Simulation summary

When unstrained AlFe3 (D03, Fm-3m) is measured, the ordered moment is 1.46 μB (for Fe, 298 K, A site, neutron diffraction).
Task: estimate the HSE12s result for D03-ordered AlFe<sub>3</sub> (+2% biaxial strain parallel to (001), zero out-of-plane strain) (remark: doubtful: the cells may be in different spin or electronic states, so their differences needn't come from the stated change).
Answer: electronic density of states near the Fermi level (within about 0.2 eV) 0.222 states/eV per atom, spin polarization near the Fermi level -2.26 %, highest spin moment of any atom 3.415 μB, strain energy E<sub>s</sub> 8.849 meV atom⁻¹ and average of the two in-plane principal stresses (tension taken as positive) 5.176 GPa

Q: What does PET-OMat-S (machine-learned potential) give for YTiAg4 in Cmmm?
A: The volume is 19.5 Å³ per atom.

Task: estimate the r2SCAN result for MgSr<sub>2</sub>As<sub>2</sub> in No. 36.
Answer: enthalpy of formation -1.28 eV per atom

Q: What does EAM (force field) give for full-Heusler AlFe<sub>2</sub>Ta in No. 225?
A: The volume is 13.6 Å³ per atom.

Q: What does HSE06 give for Pt<sub>3</sub>Au<sub>5</sub> in No. 123?
A: The volume is 16.6 Å³ per atom.

Task: estimate the SCAN+rVV10 result for CuAu<sub>4</sub>Si in No. 65 (remark: doubtful: it includes the strain energy of another functional's geometry).
Answer: enthalpy of formation -0.02 eV per atom

Q: What does HSE06 give for AlGa<sub>3</sub>SbAs<sub>3</sub> in No. 25?
A: The calculated direct band gap is 1.167 eV and the hole effective mass (harmonic mean over directions) is 0.153 m_0.

Q: What does HSE06 give for Al<sub>4</sub>InP<sub>3</sub>As<sub>2</sub> in No. 119?
A: The calculated energy band gap is 1.88 eV.

Task: estimate the r2SCAN result for Cd<sub>6</sub>S<sub>5</sub>Se in No. 25.
Answer: electron band mass 0.14 m_0

Task: estimate the HSE06 result for Pt<sub>5</sub>Ag in No. 123.
Answer: calculated energy band gap 0.00 eV

Q: What does PBEsol give for BaAl2Zn2 in I4/mmm?
A: The electronic density of states near the Fermi level (within about 0.2 eV) is 0.427 states/eV per atom, the arithmetic mean of the Voigt and Reuss shear moduli is 37.33 GPa, the E<sub>VRH</sub> is 91.64 GPa, the single-crystal elastic constant C11 is 108.4 GPa, the single-crystal elastic constant C12 is 15.92 GPa and the single-crystal elastic constant C13 is 42.51 GPa.

Task: estimate the LDA result for TiZrS<sub>4</sub> in No. 164 (-2.25% (0001) biaxial strain).
Answer: volume 18.3 Å³ per atom